P substituting for Ni at the Σ3 (112)[11̄0] symmetric tilt grain boundary in NiAl with the CsCl structure, areal solute density 1/0.80 nm⁻² / RPBE (remark: not checked against measurements) / segregation energy from a substitutional site in bulk NiAl (negative if bound) (most stable site) -0.69 eV